DFT results

According to HISS, As on Se's site in zinc-blende ZnSe in F-43m (net spin 1 μB at charge 0 and 0 μB at charge -1) has a mass-weighted displacement ΔQ between the charge states (0/-1) of 3.09 amu^½ Å and a largest displacement of an atom between the charge states (0/-1) of 0.23 Å. At the DD-r²SCAN level, Bi on Zr's site in monoclinic ZrO2 in P21/c (net spin 0 μB at charge +1 and 1 μB at charge 0) (remark: one charge is never the lowest (negative U)) shows a mass-weighted displacement ΔQ between the charge states (+1/0) of 1.55 amu^½ Å and a largest displacement of an atom between the charge states (+1/0) of 0.15 Å. According to HISS, the La-C pair (LaHf–CO) in monoclinic HfO2 in P21/c (O site type: 3 × Hf at mean 2.08 Å, spin polarization 1 μB at q = +2 and 2 μB at q = +1, metastable minimum used for q = +2) (remark: it has rearranged away from the named sites; one charge is never the lowest (negative U)) has a mass-weighted displacement ΔQ between the charge states (+2/+1) of 3.11 amu^½ Å and a largest displacement of an atom between the charge states (+2/+1) of 0.18 Å. According to r2SCAN, the O-F pair (O(i)–F(i)) in Si-I (net magnetization 1 μB (q = 0), 0 μB (q = -1), metastable geometry for q = -1) (remark: one charge is never the lowest (negative U); one charge would lose its carrier to a band) has a mass-weighted displacement ΔQ between the charge states (0/-1) of 1.39 amu^½ Å and a largest displacement of an atom between the charge states (0/-1) of 0.24 Å. At the HSE06 level, extra O atom at an interstitial site near the amorphous HfO2/amorphous In2O3 interface (distance to interface 1 = 2.5 Å, in a-HfO2, local coordination 2 Hf + 1 O at q = +2, 3 Hf at q = -2) (remark: one site in one model; includes a wider rearrangement of the stack; the defect moves or rebonds away from this site; not converged with the cell's size; its depth differs with its charge; this method missed its lab check; includes rebonding) shows a mass-weighted displacement ΔQ between the charge states (+2/-2) of 35.3 amu^½ Å. At the HSE06 level, the H-P pair (H(i)–P(C)) in 4H-CSi (C k-site, spin moment 1 μB at q = +1, 0 μB at q = 0, not the ground-state structure at q = +1 but a metastable one) (remark: one charge is never the lowest (negative U)) shows a mass-weighted displacement ΔQ between the charge states (+1/0) of 0.96 amu^½ Å and a largest displacement of an atom between the charge states (+1/0) of 0.19 Å. At the HSE06 level, the Hf-Ge pair (HfSi–GeSi) in beta-N4Si3 (net magnetization 0 μB (q = 0), 1 μB (q = -1)) (remark: one charge is never the lowest (negative U); the pair isn't bound at some charges) shows a mass-weighted displacement ΔQ between the charge states (0/-1) of 2.34 amu^½ Å and a largest displacement of an atom between the charge states (0/-1) of 0.14 Å. At the HISS level, Hf-site Sr (SrHf) in ordered Hf0.5Zr0.5O2 in Pc (net magnetization 2 μB (q = +2), 1 μB (q = +1)) (remark: the same atoms are lower as another defect) shows a mass-weighted displacement ΔQ between the charge states (+2/+1) of 3.57 amu^½ Å and a largest displacement of an atom between the charge states (+2/+1) of 0.26 Å. According to HSE06+D3(BJ), an O vacancy near the interface between amorphous Al2O3 and monolayer WSe2, Al2O3 on top (2.1 Å deep in the a-Al2O3 layer measured from interface 2, bonded to 3 Al) (remark: one site in one model; not converged with the cell's size; a lower structure may be missing; this method missed its lab check; includes rebonding) has a mass-weighted displacement ΔQ between the charge states (+2/0) of 11.8 amu^½ Å. According to DD-r²SCAN, Y on Ca's site in CaF2 in Fm-3m (net spin 0 μB at charge +1 and 1 μB at charge 0) (remark: one charge is never the lowest (negative U)) has a mass-weighted displacement ΔQ between the charge states (+1/0) of 2.70 amu^½ Å and a largest displacement of an atom between the charge states (+1/0) of 0.19 Å. According to r2SCAN, the H-vacancy pair (H(i)–V(Ga)) in β-Ga2O3 (Ga site type: 4 × O at mean 1.84 Å, spin polarization 1 μB at q = -1 and 0 μB at q = -2, metastable minimum used for q = -1) has a mass-weighted displacement ΔQ between the charge states (-1/-2) of 2.07 amu^½ Å and a largest displacement of an atom between the charge states (-1/-2) of 0.12 Å. According to r2SCAN, Hf-site La (LaHf) in hafnon (HfO4Si) (net magnetization 1 μB (q = 0), 0 μB (q = -1)) (remark: less sure for a partly filled level) has a mass-weighted displacement ΔQ between the charge states (0/-1) of 0.54 amu^½ Å and a largest displacement of an atom between the charge states (0/-1) of 0.01 Å. At the HISS level, O-site As (AsO) in wurtzite OZn in P63mc (net magnetization 1 μB (q = +4), 0 μB (q = +3)) (remark: it has rearranged away from the named sites; one charge is never the lowest (negative U); the same atoms are lower as another defect; an unsure charge correction) shows a mass-weighted displacement ΔQ between the charge states (+4/+3) of 3.61 amu^½ Å and a largest displacement of an atom between the charge states (+4/+3) of 0.24 Å. At the HSE06 level, a La monovacancy (VLa) in rhombohedral AlLaO3 in R-3c (net magnetization 4 μB (q = +1), 3 μB (q = 0)) (remark: the spin is unsure) shows a mass-weighted displacement ΔQ between the charge states (+1/0) of 3.06 amu^½ Å and a largest displacement of an atom between the charge states (+1/0) of 0.22 Å. According to r2SCAN, the H-C pair (H(i)–C(O)) in sapphire (Al2O3) (net magnetization 0 μB (q = +1), 1 μB (q = 0)) has a mass-weighted displacement ΔQ between the charge states (+1/0) of 3.55 amu^½ Å and a largest displacement of an atom between the charge states (+1/0) of 0.64 Å. According to r2SCAN, the Fe interstitial (Fe(i)) in alpha-GaN (net magnetization 5 μB (q = +3), 4 μB (q = +2)) (remark: one charge would lose its carrier to a band) has a mass-weighted displacement ΔQ between the charge states (+3/+2) of 2.39 amu^½ Å and a largest displacement of an atom between the charge states (+3/+2) of 0.24 Å. According to HSE06, Tc on In's site in zinc-blende InP in F-43m (net spin 1 μB at charge +1 and 0 μB at charge 0) has a mass-weighted displacement ΔQ between the charge states (+1/0) of 1.35 amu^½ Å and a largest displacement of an atom between the charge states (+1/0) of 0.04 Å. At the HISS level, La-site vanadium in hexagonal La2O3 in P-3m1 (net magnetization 0 μB (q = +2), 1 μB (q = +1)) shows a mass-weighted displacement ΔQ between the charge states (+2/+1) of 2.92 amu^½ Å and a largest displacement of an atom between the charge states (+2/+1) of 0.18 Å. According to r2SCAN, Ga-site Cu (CuGa) in CuAu-I ordered In0.5Ga0.5As in P-4m2 (net magnetization 1 μB (q = -1), 0 μB (q = -2)) (remark: one charge would lose its carrier to a band) has a mass-weighted displacement ΔQ between the charge states (-1/-2) of 1.90 amu^½ Å and a largest displacement of an atom between the charge states (-1/-2) of 0.06 Å. At the HSE06 level, an O vacancy near the interface of amorphous La2O3 on amorphous HfO2 (0.4 Å into the amorphous HfO2 from interface 2, at a site bonded to 3 Hf + 1 La) (remark: one site in one model; not converged with the cell's size; a lower structure may be missing; this method missed its lab check; includes rebonding) shows a mass-weighted displacement ΔQ between the charge states (+2/0) of 22.6 amu^½ Å. At the r2SCAN level, Sn-site Cu (CuSn) in rutile O2Sn in P42/mnm (net magnetization 2 μB (q = -1), 1 μB (q = -2)) (remark: one charge would lose its carrier to a band) shows a mass-weighted displacement ΔQ between the charge states (-1/-2) of 1.34 amu^½ Å and a largest displacement of an atom between the charge states (-1/-2) of 0.12 Å. According to HISS, the H interstitial (H(i)) in cubic BN in F-43m (net magnetization 1 μB (q = 0), 0 μB (q = -1), metastable geometry for q = -1) has a mass-weighted displacement ΔQ between the charge states (0/-1) of 0.89 amu^½ Å and a largest displacement of an atom between the charge states (0/-1) of 0.17 Å. At the HISS level, In-site Tc (TcIn) in bixbyite In2O3 (In site type: 6 × O at mean 2.18 Å, spin polarization 2 μB at q = +2 and 3 μB at q = +1, metastable minimum used for q = +2) shows a mass-weighted displacement ΔQ between the charge states (+2/+1) of 1.75 amu^½ Å and a largest displacement of an atom between the charge states (+2/+1) of 0.14 Å. At the HISS level, antisite Ga on the As sublattice (GaAs) in zinc blende AsGa (net magnetization 3 μB (q = +1), 2 μB (q = 0)) (remark: the spin is unsure) shows a mass-weighted displacement ΔQ between the charge states (+1/0) of 2.57 amu^½ Å and a largest displacement of an atom between the charge states (+1/0) of 0.12 Å. At the HSE06 level, Ti-site Ni (NiTi) in antiferrodistortive O3SrTi (net magnetization 1 μB (q = -1), 2 μB (q = -2)) (remark: one charge is never the lowest (negative U); depends on the cell's size; may include a distortion of the host itself) shows a mass-weighted displacement ΔQ between the charge states (-1/-2) of 2.23 amu^½ Å and a largest displacement of an atom between the charge states (-1/-2) of 0.15 Å. According to HSE06, Zn on Hf's site near the interface of amorphous HfO2 on amorphous InGa3Zn2O8 (5.6 Å into the amorphous HfO2 from interface 2, at a site bonded to 7 O) (remark: one site in one model; includes a wider rearrangement of the stack; involves a charge at which the stack's own anions bond to each other; not converged with the cell's size; this method missed its lab check; includes rebonding) has a mass-weighted displacement ΔQ between the charge states (0/-2) of 13.6 amu^½ Å. At the HISS level, the O-Al pair (O(i)–Al(Zn)) in monoclinic GaInO4Zn in P2/m (ordered cations, spin moment of 1 μB in the 0 charge state and 0 μB in the -1 charge state) (remark: one charge is never the lowest (negative U)) shows a mass-weighted displacement ΔQ between the charge states (0/-1) of 3.94 amu^½ Å and a largest displacement of an atom between the charge states (0/-1) of 0.33 Å. According to r2SCAN, the vacancy-Ge pair (VO–GeSi) in alpha-quartz O2Si (net magnetization 1 μB (q = +1), 0 μB (q = 0), metastable geometry for q = +1) (remark: one charge is never the lowest (negative U)) has a mass-weighted displacement ΔQ between the charge states (+1/0) of 3.64 amu^½ Å and a largest displacement of an atom between the charge states (+1/0) of 0.41 Å. According to DD-r²SCAN, Sc-site Mg (MgSc) in C-type O3Sc2 (Sc site type: 6 × O at mean 2.12 Å, spin polarization 1 μB at q = 0 and 0 μB at q = -1, metastable minimum used for q = -1) (remark: the same atoms are lower as another defect) has a mass-weighted displacement ΔQ between the charge states (0/-1) of 2.24 amu^½ Å and a largest displacement of an atom between the charge states (0/-1) of 0.23 Å. At the r2SCAN level, Al-site Mn (MnAl) in 2H-AlN (net magnetization 3 μB (q = +1), 4 μB (q = 0)) shows a mass-weighted displacement ΔQ between the charge states (+1/0) of 0.99 amu^½ Å and a largest displacement of an atom between the charge states (+1/0) of 0.13 Å. At the HSE06 level, H interstitial adjacent to the In-terminated InP(001)/HfO2 interface (1.3 Å into the InP from interface 2, the lower cation-terminated (001) face of InP against HfO2, bonded to 1 O at charge +1, bonded to 1 Hf + 1 In at charge -1) (remark: one site in one model; one charge is only metastable; its depth differs with its charge; this method missed its lab check; includes rebonding) shows a mass-weighted displacement ΔQ between the charge states (+1/-1) of 8.9 amu^½ Å. At the HSE06 level, Si on P's site in zinc-blende GaP in F-43m (net spin 1 μB at charge 0 and 0 μB at charge -1) shows a mass-weighted displacement ΔQ between the charge states (0/-1) of 1.30 amu^½ Å and a largest displacement of an atom between the charge states (0/-1) of 0.07 Å.